First-principles data

At the LDA level, HfO₂ in the tetragonal P42/nmc structure with Er replacing 6.25% of the cations, charge-balanced by vacancies on 1.56% of the O sites (stress-free, one quasi-random Hf30Er2O63 cell) (remark: the same calculation in r2SCAN+rVV10 missed its lab check; linear only in small fields; functionals disagree widely) shows a mean static permittivity (at fixed strain) of 42.3, a lowest principal static permittivity (at fixed strain) of 21.4, a middle principal static permittivity (at fixed strain) of 49.8 and a highest principal static permittivity (at fixed strain) of 55.8. At the r2SCAN with semicore states level, an O atom (bonded to 2 In, 1 Ga and 1 Zn at 1.90 to 2.53 Å) in amorphous phase of In-Ga-Zn-O with 4:2:3 cation stoichiometry (defect-free, quenched sample 3) (remark: such values missed their lab check; a learned potential made the glass) shows a quadrupole coupling C_Q of ¹⁷O of 3.19 MHz. At the HSE level, C on Al's site next to a vacancy of Al in alpha-Al2O3 (R-3c) (charge 0, spin 1, about C1 symmetry, nucleus: Al with 6 O at 1.84 to 1.98 Å, 1.87 Å from the atom with the most spin) (remark: the ground state is unsure; the isotropic part lacks core polarization) shows a principal ²⁷Al hyperfine value (smallest in size) of -12.0 MHz, a principal ²⁷Al hyperfine value (middle in size) of -13.4 MHz and a principal ²⁷Al hyperfine value (largest in size) of -14.0 MHz. According to r2SCAN+rVV10, a single Ir adatom on a 1-ML pseudomorphic Ir film on Rh(111) (remark: not checked against measurements; the program warned about an electronic state; the slab's magnetism may be an artefact; the added element's arrangement is assumed) has a hopping diffusion barrier in the easiest direction of 0.321 eV. At the rev-vdW-DF2 level, CH3CHCHC(CH3)O adsorbed on Al/Ir-terminated IrAl(110) (remark: this method missed its lab check on binding energies) shows a harmonic free energy of adsorption at 10 Pa (200 °C) of -0.39 eV, a harmonic free energy of adsorption at 10 Pa (300 °C) of -0.08 eV and a harmonic free energy of adsorption at 10 Pa (400 °C) of 0.23 eV. According to transition-state theory on ωB97M-V//PBE0-D3(BJ), the gas-phase reaction Ta(NtBu)(NEtMe)3 + H2 → Ta(NtBu)H(NEtMe)2 + HNEtMe (remark: not checked against measurements) has a log10 of the rate per molecule in s⁻¹ under 100 Pa of the co-reactant (200 °C) of -8.2, a log10 of the rate per molecule in s⁻¹ under 100 Pa of the co-reactant (300 °C) of -6.1 and a log10 of the rate per molecule in s⁻¹ under 100 Pa of the co-reactant (400 °C) of -4.7. According to r2SCAN+rVV10, the etch step *TiCl + *O + HF(g) + HF(g) → *TiCl-F + *O-H + HF(g) (HF splitting its H-F bond over TiCl and O, with a second HF as the proton's relay) on TiO₂(110) (rutile, chlorinated, terminal Cl: 2.6 nm⁻², bridging Cl: 2.6 nm⁻²) (1.15 nm² cell) (remark: not checked against measurements; includes the strain of a crowded layer; other bonds change too; sensitive to the slab's thickness; the product isn't quite the equation's) has a reaction energy (from the separated reactants to the separated products) of -1.26 eV, a reaction energy (from the separated reactants to the adsorbed products, before desorption) of -1.90 eV and a desorption energy of the gaseous product of 0.64 eV. At the transition-state theory on optB88-vdW//r2SCAN+rVV10 level, the reaction RuO3(OH)* + H2 → RuHO2(OH)2* on Cu2O(100) with 5.6 bridging OH per nm² (a model of copper's native oxide), carrying the product of O-H* + RuO4 → O-RuO3(OH)* (1.43 nm² cell, gas at 10 Pa) (remark: not checked against measurements; a spin crossing wasn't calculated; its electronic state is in doubt; the precursor's own reaction is doubtful; the product can fall back, so it assumes a further step that takes 1 s; with estimated vibrations) shows a log10 of the net rate per site in s⁻¹, ignoring competing reactions (150 °C) of -12.1, a log10 of the net rate per site in s⁻¹, ignoring competing reactions (250 °C) of -9.8, a log10 of the net rate per site in s⁻¹, ignoring competing reactions (350 °C) of -9.5 and a log10 of the net rate per site in s⁻¹, ignoring competing reactions (450 °C) of -9.5. At the GGA-PBEsol level, a (001)-oriented anatase TiO₂/SnO₂ superlattice (2 and 2 cation planes in turn, stress-free, space group Pmma, the ideal anatase cell's axes a ≤ b) (remark: not checked against measurements) shows a lattice constant a of 3.828 Å, a lattice constant b of 3.907 Å, a lattice constant c of 10.090 Å and a volume per formula unit of 37.73 Å³. According to r2SCAN+rVV10, the reaction Si2H6(g) + H* → Si2H5* + H2(g) (exchange with a surface group; the molecule's Si atom gives one of its own H atoms to the leaving group, and takes the surface's) at a surface Si atom on Si(001)-(2×1):H (2.36 nm² cell) has a Si-Si distance at the transition state (a bond that the reaction forms) of 3.76 Å, a Si-H distance at the transition state (a bond that the reaction forms) of 2.68 Å, a H-H distance at the transition state (a bond that the reaction forms) of 1.09 Å, a Si-H distance at the transition state (a bond that the reaction breaks, shortest of 3) of 1.50 Å, a Si-H distance at the transition state (a bond that the reaction breaks, longest of 3) of 1.64 Å and a lower bound on the transition state's imaginary frequency of 872 cm-1. According to TASK on r2SCAN geometries, ZnO (P63mc) with Lu on 2.78% of the Zn sites (1.2×10²¹ cm⁻³) (periodic array of neutral dopants, at the undoped r2SCAN lattice, no spin-orbit coupling) (remark: the same calculation in HSE06 missed its lab check) has a calculated change in the band gap (undoped host with as many electrons in jellium) of -0.068 eV, a rise of the absorption edge (undoped host with as many electrons in jellium) of 1.225 eV, an optical effective mass (undoped host with as many electrons in jellium) of 0.458 m_e and a unscreened plasma energy (undoped host with as many electrons in jellium) of 1.88 eV. According to ωB97X-D3(BJ), gaseous CH2C≡CH⁺ (singlet, cation of: propargyl radical) has a Hirshfeld charge on the CH2 group of 0.56 e, a Hirshfeld charge on the C atom that bears no H of 0.04 e and a Hirshfeld charge on the CH group of 0.40 e. According to LDA, polar orthorhombic HfO₂ (space group 29) with cation-site Nd at 12.5% and compensating O vacancies on 3.12% of the O sublattice (stress-free, one quasi-random Hf28Nd4O62 cell) (remark: not checked against measurements; the polar phase is strongly distorted) has a mean optical permittivity of 5.07. According to r2SCAN on r2SCAN+rVV10 geometries, a slab model of the monoclinic HfO₂ (-101) surface (P21/c, free-standing, 8 cation layers) (with 5 H2O taken up on each face per 35 Å² cell) (remark: not checked against measurements; some molecules are loosely bound and turn easily; sensitive to the arrangement of H) has a magnitude of the difference between its faces' vacuum levels of 0.10 eV. According to PBEsol ΔSCF on r2SCAN geometries, a Hf atom (bonded to 7 O at 2.04 to 2.40 Å; 3.0 Å into the orthorhombic Hf0.5Zr0.5O2 from the electrode's outer plane that the polarization points away from) in a stack of o-phase Hf₀.₅Zr₀.₅O₂ with W(001) top and bottom electrodes and 6.0 added O per nm² (remark: atoms' shifts narrowly missed their lab check; one small model of the interface; the stack has a lower, rebuilt form; the oxide's binding energies are probably too high) has a difference of the Hf 4f binding energy from that of gaseous HfF4 (the solid's counted from the Fermi level, and the gas's from the vacuum level) of -8.67 eV. At the RPBE//rev-vdW-DF2 level, the elementary step C₂H₆* → 2CH₃* on CoSi₂(110) (Co/Si-terminated) (remark: the reactant is unbound in this method, so this means little) shows an activation barrier from the adsorbed reactant of 2.76 eV. According to binary-encounter-Bethe (BEB) theory on Hartree-Fock orbitals with an ωB97M-V threshold, gaseous ZnCl(Me-amd) (name: chloro(N,N'-dimethylacetamidinato)zinc) (remark: not checked against measurements) has a total electron-impact ionization cross section at 10 eV of 0.350 Å², a total electron-impact ionization cross section at 12 eV of 0.854 Å², a total electron-impact ionization cross section at 15 eV of 2.60 Å², a total electron-impact ionization cross section at 20 eV of 6.42 Å², a total electron-impact ionization cross section at 30 eV of 12.4 Å² and a total electron-impact ionization cross section at 50 eV of 17.8 Å². According to r²SCAN, a P–H defect pair (P_Si–Hᵢ) in sinoite (disilicon dinitride oxide) (charge 0, C1 symmetry, local vibrational mode: the 3rd highest of 4, a bend or wag of H across its bond to P) (remark: may lie within the host's longitudinal optical band) has a share of the mode's kinetic energy (on the defect's H) of 0.87, a share of the mode's kinetic energy (on an N 1.70 Å from the defect's P) of 0.06 and a share of the mode's kinetic energy (on an N 1.71 Å from the defect's P) of 0.05. At the optB88-vdW//rev-vdW-DF2 level, CN/RuAl(100) adlayer system with Al termination (1.07 nm² cell) (remark: not checked against measurements; the surface itself rearranges) shows a mean formation energy per adsorbate (9.3 per nm², against CH4(g), NH3(g) and H2(g)) of 2.23 eV. At the rev-vdW-DF2 level, the dissociation step *Ru(CH₂CHCHCH)(CO)₃ → *Ru(CO)₃ + *CH₂CHCHCH on the (0001) facet of Ru (remark: this method puts whole depositions too far uphill) shows a reaction energy (each species adsorbed separately) of -0.12 eV. At the r2SCAN-D4//ωB97X-D3(BJ) level, the gas-phase dissociation Si(iBu)Cl2 → SiCl2 + iBu (remark: not checked against measurements) shows a bond dissociation energy at 0 K of 2.02 eV. At the ωB97X-D3(BJ) level, gaseous CaH2⁺ (doublet, rearranged, cation of: calcium dihydride) shows a Hirshfeld charge on the Ca atom of 0.90 e, a Hirshfeld charge on each H atom of 0.05 e, a Hirshfeld spin population on the Ca atom of 0.97 and a Hirshfeld spin population on each H atom of 0.01. At the r2SCAN+rVV10 on rescaled r2SCAN geometries level, Cl migration by the interstitial mechanism in Ni3Al (Pm-3m) (remark: not checked against measurements; run without spin, though r2SCAN would give the crystal moments; the small cell strains the interstitial, raising its energy; the small cell strains the saddle, raising its energy) shows a migration barrier for diffusion in three dimensions (without zero-point energy) of 1.19 eV and a migration barrier for diffusion in three dimensions (with zero-point energy from r2SCAN) of 1.17 eV. At the B3LYP-D4/C-PCM level, the Si–O bond-breaking reaction of HF with the hafnium silicate cluster Si(OH)₃-OHf(OH)₃ in water (3 further explicit waters, etchant at 1 mol/L, associative path) (remark: this method missed its lab check; the metal has fewer neighbors than in many solids, so may react far more easily than its film; the metal may hold too few waters; forms with a further bridge, which can be much lower, were left out) shows a Gibbs energy rise at 25 °C (between the two points that set ωB97M-V's barrier) of 78.2 kJ/mol. According to HSE06 on r2SCAN geometries, the Ga vacancy at the Ga-core 90° Shockley partial in cubic gallium arsenide (No. 216) (Burgers vector 1/6⟨112⟩, line along ⟨110⟩, glide plane (111), core structure: glide set, with the double-period reconstruction, one defect per 16.0 Å of line) (remark: not checked against measurements; includes the potential of a charged line, which depends on the cell) has a transition level above the bulk valence band (+1/-1, at the core) of 0.95 eV. According to ωB97M-V//ωB97X-D3(BJ), the gas-phase dissociation TaCl2Br3⁻ → TaClBr3⁻ + Cl (remark: not checked against measurements) has a dissociation energy at 0 K of 4.17 eV. According to r²SCAN, trigonal silica (No. 152) (α-quartz structure, in uniaxial strain normal to (11-20), lateral lattice held) has a strain energy (at 15.8% tensile strain) of 111.9 meV/atom, a strain energy (at 16.5% tensile strain) of 125.2 meV/atom, a strain energy (at 18% tensile strain) of 154.3 meV/atom, a strain energy (at 21% tensile strain) of 222.1 meV/atom, a strain energy (at 24% tensile strain) of 301.9 meV/atom and a strain energy (at 27% tensile strain) of 391.9 meV/atom. At the HSE level, V_N near the Si₃N₄/Al₀.₂₅Ga₀.₇₅N interface on the polar faces of Al₀.₂₅Ga₀.₇₅N (2.3 Å into the amorphous Si3N4 from interface 2, the N face, (000-1), of Al0.25Ga0.75N against Si3N4, at a site bonded to 3 Si) (remark: one site in one model; a metastable level; the glass itself may hold the carrier; a nearby site is lower; a lower state of another sort isn't counted; the defect moves or rebonds away from this site; this method missed its lab check) shows a vertical level above valence band of Al0.25Ga0.75N (charge 0 to +1) of 1.74 eV, a relaxation energy after the vertical transition (charge 0 to +1) of 1.31 eV and a mass-weighted displacement ΔQ between the charge states (+1/0) of 3.1 amu^½ Å. At the r²SCAN level, As on Ge's site next to a vacancy of Ge in rutile GeO2 (P42/mnm) (charge -3, atom: O with 1 As at 1.71 Å and 1 Ge at 1.81 Å, 1.7 Å from the defect) shows a Bader charge of O (ground state) of -1.19 e and a change in the Bader charge of O (from the perfect crystal) of 0.10 e. At the transition-state theory on rev-vdW-DF2//r2SCAN+rVV10 level, the reaction [C4H9O3P]H* + MoO2Cl2 → [C4H9O3P]MoOCl2(OH)* at a full inhibitor layer of butylphosphonic acid (bound by BuPO3H2 → PC4H10O3* + ½ H2; 5.9 per nm²) on clean Mo(110) surface (1.54 nm² cell, gas at 10 Pa) (remark: not checked against measurements; a higher saddle may lie on the way; with estimated vibrations) shows a log10 of the reverse rate constant in s⁻¹ (400 °C) of -7.7 and a log10 of the reaction probability per collision (400 °C) of -24.0. At the PBE0-D3(BJ)//ωB97X-D3(BJ) level, the gas-phase dissociative ionization e⁻ + GeF3I → GeF3 + I⁺ + 2 e⁻ (remark: not checked against measurements) shows a thermochemical threshold energy at 0 K of 13.09 eV. At the LAK on r2SCAN geometries level, an In atom (bonded to 5 O; 3.69 Å from the defect) at an O vacancy holding one H (charge +1; as H on metal; the missing O was bonded to 2 In and 2 Ga; nearest metals Ga at 2.0 Å, In at 2.1 Å, Ga at 2.3 Å, In at 2.7 Å and Ga at 3.3 Å) in amorphous In-Ga oxide (In:Ga = 3:1) (remark: such values missed their lab check, which had only other elements; a learned potential made the glass; the sign means little, as η is near 1) shows a quadrupole coupling C_Q of ¹¹⁵In of 211 MHz.